{"formula": "Au4BiSb", "sg": "Amm2, #38", "xc": "r²SCAN", "electrons per atom (filled shells, Sb 5s)": 1.8, "band centre from the Fermi level (filled shells, Sb 5s) [eV]": -9.44, "electrons per atom (filled shells, Sb 5p)": 3.5, "band centre from the Fermi level (filled shells, Sb 5p) [eV]": -3.99}
{"formula": "BaMg7Al5", "sg": "Imm2, #44", "xc": "r²SCAN", "electrons per atom (filled shells, Ba 5p)": 6.0, "band centre from the Fermi level (filled shells, Ba 5p) [eV]": -13.66, "electrons per atom (filled shells, Al 3p)": 3.0, "band centre from the Fermi level (filled shells, Al 3p) [eV]": -2.97}
{"formula": "PdPt2Bi2", "sg": "R-3m, #166", "xc": "r²SCAN", "electrons per atom (filled shells, Bi 6p)": 3.1, "band centre from the Fermi level (filled shells, Bi 6p) [eV]": -3.66}
{"formula": "Sc3NbO", "sg": "Pm-3m, #221", "xc": "r²SCAN", "electrons per atom (filled shells, Sc 3d)": 1.8, "band centre from the Fermi level (filled shells, Sc 3d) [eV]": -1.45, "electrons per atom (filled shells, Nb 4d)": 4.5, "band centre from the Fermi level (filled shells, Nb 4d) [eV]": -0.89, "electrons per atom (filled shells, O 2p)": 5.0, "band centre from the Fermi level (filled shells, O 2p) [eV]": -6.19}
{"formula": "Ca2Ni2Rh3B4", "sg": "Fmmm, #69", "xc": "r²SCAN", "electrons per atom (filled shells, Ni 3d)": 8.8, "band centre from the Fermi level (filled shells, Ni 3d) [eV]": -2.36, "electrons per atom (filled shells, Rh 4d)": 8.3, "band centre from the Fermi level (filled shells, Rh 4d) [eV]": -3.74, "electrons per atom (filled shells, B 2p)": 2.6, "band centre from the Fermi level (filled shells, B 2p) [eV]": -4.07}
{"formula": "Sc6Ga5Al", "sg": "Immm, #71", "xc": "r²SCAN", "electrons per atom (filled shells, Sc 3d)": 1.9, "band centre from the Fermi level (filled shells, Sc 3d) [eV]": -2.01, "electrons per atom (filled shells, Ga 4s)": 1.2, "band centre from the Fermi level (filled shells, Ga 4s) [eV]": -6.85, "electrons per atom (filled shells, Ga 4p)": 2.4, "band centre from the Fermi level (filled shells, Ga 4p) [eV]": -2.79}
{"formula": "RbLaSi(CN2)4", "sg": "I-4", "xc": "r²SCAN", "electrons per atom (filled shells, Si 3p)": 1.2, "band centre from the valence band top (filled shells, Si 3p) [eV]": -6.22, "electrons per atom (filled shells, C 2p)": 2.0, "band centre from the valence band top (filled shells, C 2p) [eV]": -4.31, "electrons per atom (filled shells, N 2p)": 3.9, "band centre from the valence band top (filled shells, N 2p) [eV]": -2.99}
{"formula": "MnGeAsO", "sg": "P4/nmm, #129", "xc": "r2SCAN+rVV10", "electrons per atom (filled shells, As 4s)": 1.8, "band centre from the Fermi level (filled shells, As 4s) [eV]": -10.26, "electrons per atom (filled shells, As 4p)": 3.7, "band centre from the Fermi level (filled shells, As 4p) [eV]": -2.37, "electrons per atom (filled shells, O 2p)": 4.9, "band centre from the Fermi level (filled shells, O 2p) [eV]": -4.80}
{"formula": "NH4AgMoS4", "sg": "I-4, #82", "xc": "r2SCAN+rVV10", "electrons per atom (filled shells, Ag 4d)": 9.7, "band centre from the valence band top (filled shells, Ag 4d) [eV]": -3.75, "electrons per atom (filled shells, Mo 4d)": 4.5, "band centre from the valence band top (filled shells, Mo 4d) [eV]": -3.30, "electrons per atom (filled shells, N 2p)": 4.2, "band centre from the valence band top (filled shells, N 2p) [eV]": -9.21}
{"formula": "YPt4GaAl2", "sg": "R-3m, #166", "xc": "r²SCAN", "electrons per atom (filled shells, Ga 4p)": 2.2, "band centre from the Fermi level (filled shells, Ga 4p) [eV]": -5.45, "electrons per atom (filled shells, Al 3p)": 2.2, "band centre from the Fermi level (filled shells, Al 3p) [eV]": -4.02}
{"formula": "Sr3La3Au4", "sg": "Amm2, #38", "xc": "r²SCAN", "electrons per atom (filled shells, La 5d)": 2.4, "band centre from the Fermi level (filled shells, La 5d) [eV]": -1.89, "electrons per atom (filled shells, La 4f)": 0.1, "band centre from the Fermi level (filled shells, La 4f) [eV]": -2.03, "electrons per atom (filled shells, Au 5d)": 9.7, "band centre from the Fermi level (filled shells, Au 5d) [eV]": -4.87}
{"formula": "HfTiSn", "sg": "P4/nmm, #129", "xc": "r²SCAN", "electrons per atom (filled shells, Sn 5p)": 3.2, "band centre from the Fermi level (filled shells, Sn 5p) [eV]": -2.95}
{"formula": "C32H28Cl2CuN4", "sg": "P-1", "xc": "r2SCAN+rVV10", "electrons per atom (filled shells, C 2p)": 2.8, "band centre from the valence band top (filled shells, C 2p) [eV]": -5.14, "electrons per atom (filled shells, Cl 3p)": 5.6, "band centre from the valence band top (filled shells, Cl 3p) [eV]": -1.56}
{"formula": "SrIrIn3Ga", "sg": "Pmma, #51", "xc": "r²SCAN", "electrons per atom (filled shells, Ir 5d)": 8.1, "band centre from the Fermi level (filled shells, Ir 5d) [eV]": -2.76, "electrons per atom (filled shells, In 5s)": 1.2, "band centre from the Fermi level (filled shells, In 5s) [eV]": -5.52, "electrons per atom (filled shells, In 5p)": 2.2, "band centre from the Fermi level (filled shells, In 5p) [eV]": -2.83}
{"formula": "C14H16MnN2O6", "sg": "P21/c", "xc": "r2SCAN+rVV10", "electrons per atom (filled shells, N 2p)": 3.2, "band centre from the valence band top (filled shells, N 2p) [eV]": -5.34, "electrons per atom (filled shells, H 1s)": 0.6, "band centre from the valence band top (filled shells, H 1s) [eV]": -7.31, "electrons per atom (filled shells, Mn 3d)": 5.2, "band centre from the valence band top (filled shells, Mn 3d) [eV]": -1.85}
{"formula": "LaZnAl3", "sg": "I4mm, #107", "xc": "r²SCAN", "electrons per atom (filled shells, Al 3p)": 2.3, "band centre from the Fermi level (filled shells, Al 3p) [eV]": -3.33}
{"formula": "Tl2CuAuCl6", "sg": "I4/mmm, #139", "xc": "r2SCAN+rVV10", "electrons per atom (filled shells, Tl 6s)": 2.0, "band centre from the valence band top (filled shells, Tl 6s) [eV]": -4.23, "electrons per atom (filled shells, Tl 6p)": 0.7, "electrons per atom (filled shells, Cu 3d)": 9.5, "band centre from the valence band top (filled shells, Cu 3d) [eV]": -2.02, "electrons per atom (filled shells, Au 5d)": 9.2}
{"formula": "Sc8Co2Sn", "sg": "C2/m, #12", "xc": "r²SCAN", "electrons per atom (filled shells, Sn 5p)": 3.6, "band centre from the Fermi level (filled shells, Sn 5p) [eV]": -2.54}
{"formula": "La2Rh4ZnGa3", "sg": "P-4m2", "xc": "r²SCAN", "electrons per atom (filled shells, Zn 3d)": 9.9, "band centre from the Fermi level (filled shells, Zn 3d) [eV]": -7.26, "electrons per atom (filled shells, Ga 4s)": 1.2, "band centre from the Fermi level (filled shells, Ga 4s) [eV]": -6.85, "electrons per atom (filled shells, Ga 4p)": 2.1, "band centre from the Fermi level (filled shells, Ga 4p) [eV]": -2.83}
{"formula": "Os2As3P", "sg": "Pm", "xc": "r²SCAN", "electrons per atom (filled shells, Os 5d)": 7.1, "band centre from the valence band top (filled shells, Os 5d) [eV]": -2.63, "electrons per atom (filled shells, As 4s)": 1.6, "band centre from the valence band top (filled shells, As 4s) [eV]": -11.11, "electrons per atom (filled shells, As 4p)": 3.3, "band centre from the valence band top (filled shells, As 4p) [eV]": -3.73}
{"formula": "YbBiBr6", "sg": "R3, #146", "xc": "r2SCAN+rVV10", "electrons per atom (filled shells, Yb 5d)": 1.9, "electrons per atom (filled shells, Yb 4f)": 13.2, "band centre from the valence band top (filled shells, Yb 4f) [eV]": -1.73, "electrons per atom (filled shells, Bi 6s)": 2.0, "band centre from the valence band top (filled shells, Bi 6s) [eV]": -9.04, "electrons per atom (filled shells, Bi 6p)": 2.0}
{"formula": "Y12Ni6Te", "sg": "Im-3", "xc": "r²SCAN", "electrons per atom (filled shells, Te 5p)": 4.6, "band centre from the Fermi level (filled shells, Te 5p) [eV]": -4.30}
{"formula": "AgPb2HCl6", "sg": "P2_1/c, #14", "xc": "r2SCAN+rVV10", "electrons per atom (filled shells, Ag 4d)": 9.9, "band centre from the valence band top (filled shells, Ag 4d) [eV]": -1.67, "electrons per atom (filled shells, Pb 6s)": 2.0, "band centre from the valence band top (filled shells, Pb 6s) [eV]": -6.42, "electrons per atom (filled shells, Pb 6p)": 1.2, "electrons per atom (filled shells, H 1s)": 0.5}
{"formula": "Li3MnRhO6", "sg": "C2, #5", "xc": "r2SCAN+U", "electrons per atom (filled shells, Mn 3d)": 4.8, "band centre from the valence band top (filled shells, Mn 3d) [eV]": -4.37, "electrons per atom (filled shells, Rh 4d)": 6.7, "band centre from the valence band top (filled shells, Rh 4d) [eV]": -4.25, "electrons per atom (filled shells, O 2p)": 5.0, "band centre from the valence band top (filled shells, O 2p) [eV]": -3.23}
{"formula": "cubic perovskite SrNbO3", "xc": "r²SCAN", "electrons per atom (filled shells, Nb 4d)": 3.0, "band centre from the Fermi level (filled shells, Nb 4d) [eV]": -5.60, "electrons per atom (filled shells, O 2p)": 5.0, "band centre from the Fermi level (filled shells, O 2p) [eV]": -6.17}
{"formula": "MoIr2Pt", "sg": "Ama2, #40", "xc": "r²SCAN", "electrons per atom (filled shells, Mo 4d)": 5.1, "band centre from the Fermi level (filled shells, Mo 4d) [eV]": -3.78, "electrons per atom (filled shells, Ir 5d)": 7.8, "band centre from the Fermi level (filled shells, Ir 5d) [eV]": -4.00, "electrons per atom (filled shells, Pt 5d)": 8.8, "band centre from the Fermi level (filled shells, Pt 5d) [eV]": -4.66}
{"formula": "Na3Y3(BO3)4", "sg": "P6_3mc, #186", "xc": "r²SCAN", "electrons per atom (filled shells, Y 4d)": 1.2, "band centre from the valence band top (filled shells, Y 4d) [eV]": -3.40, "electrons per atom (filled shells, B 2p)": 1.0, "band centre from the valence band top (filled shells, B 2p) [eV]": -4.43, "electrons per atom (filled shells, O 2p)": 5.0, "band centre from the valence band top (filled shells, O 2p) [eV]": -2.78}
{"formula": "Ba2InUO6", "sg": "I4/m, #87", "xc": "r2SCAN+U", "electrons per atom (filled shells, Ba 5p)": 5.9, "band centre from the valence band top (filled shells, Ba 5p) [eV]": -11.95, "electrons per atom (filled shells, In 5s)": 0.6, "band centre from the valence band top (filled shells, In 5s) [eV]": -5.92, "electrons per atom (filled shells, In 5p)": 0.7, "band centre from the valence band top (filled shells, In 5p) [eV]": -4.02}
{"formula": "SrRh4P2", "sg": "P4_2/mnm, #136", "xc": "r²SCAN", "electrons per atom (filled shells, Rh 4d)": 8.4, "band centre from the Fermi level (filled shells, Rh 4d) [eV]": -2.80, "electrons per atom (filled shells, P 3p)": 3.6, "band centre from the Fermi level (filled shells, P 3p) [eV]": -4.81}
{"formula": "PtRhTe3", "sg": "R-3m, #166", "xc": "r2SCAN+rVV10", "electrons per atom (filled shells, Pt 5d)": 8.9, "band centre from the Fermi level (filled shells, Pt 5d) [eV]": -3.47, "electrons per atom (filled shells, Rh 4d)": 8.4, "band centre from the Fermi level (filled shells, Rh 4d) [eV]": -2.59, "electrons per atom (filled shells, Te 5s)": 1.8, "band centre from the Fermi level (filled shells, Te 5s) [eV]": -11.58}
{"formula": "Zr4IrCu", "sg": "I422", "xc": "r²SCAN", "electrons per atom (filled shells, Zr 4d)": 3.1, "band centre from the Fermi level (filled shells, Zr 4d) [eV]": -1.58, "electrons per atom (filled shells, Ir 5d)": 8.0, "band centre from the Fermi level (filled shells, Ir 5d) [eV]": -3.33, "electrons per atom (filled shells, Cu 3d)": 9.6, "band centre from the Fermi level (filled shells, Cu 3d) [eV]": -3.71}
{"formula": "TiVCAs", "sg": "P-6m2", "xc": "r²SCAN", "electrons per atom (filled shells, Ti 3d)": 2.9, "band centre from the Fermi level (filled shells, Ti 3d) [eV]": -2.77, "electrons per atom (filled shells, V 3d)": 3.9, "band centre from the Fermi level (filled shells, V 3d) [eV]": -2.63, "electrons per atom (filled shells, C 2p)": 3.4, "band centre from the Fermi level (filled shells, C 2p) [eV]": -3.88}